ordered W0.5Mo0.5Pd2(101) surface in P4/mmm, 10.6 Å film by DFT-PBEsol → theoretical electronic band gap 0.00 eV
manganese monoboride (MnB) in Cmcm by DFT (LDA) → theoretical electronic band gap 0.00 eV [observed: MnB (Pnma): band gap = 0 eV (a metal, no gap)]
K2MgSnS4 in I-42m by DFT-HSE06 → theoretical electronic band gap 3.68 eV
HfTaAu(100) surface in P4/nmm, 5.1 Å film by DFT-HSE06 → theoretical electronic band gap 0.00 eV
CrWN2 in R3m by HISS (remark: not the ground state) → theoretical electronic band gap 0.00 eV
Sc4CPb2 in I4/mmm by DFT-HSE06 → theoretical electronic band gap 0.00 eV
Sc3Zr, (0001) surface slab, about 8 Å thick, with Y for the outermost Sc by HSE12s → theoretical electronic band gap 0.00 eV
orthorhombic dicobalt silicide by DFT-PBEsol → theoretical electronic band gap 0.00 eV [observed: band gap = 0 eV (metallic, no gap)]
SrPdZnGa2(100) surface in I-4m2, 6.6 Å film by DFT-HSE06 → theoretical electronic band gap 0.00 eV
Sr2Pd2Bi3 in C2/m by DFT-PBEsol → theoretical electronic band gap 0.00 eV
CaYPTe in R3m by DD-r²SCANH → theoretical electronic band gap 1.30 eV
MgCu4P2 in P42/mnm, (001) surface, 3.7 Å film by DFT-HSE06 (remark: doubtful) → theoretical electronic band gap 0.56 eV
Fe3Ni(0001) surface in R-3m, 6.5 Å film by HISS → theoretical electronic band gap 0.00 eV
ordered W0.5Mo0.5SeTe in Cm, isolated sheet, 2 layers by HSE06+D3 → theoretical electronic band gap 1.54 eV
Sc2O(101) surface in I41/amd, 11.9 Å film by DFT-HSE06 → theoretical electronic band gap 0.00 eV
Ba3Zn2P4 in C2/m, (010) surface, 6.5 Å film by HSE03 (remark: doubtful: the gap is so narrow that the bands may be crossed or inverted) → theoretical electronic band gap 0.08 eV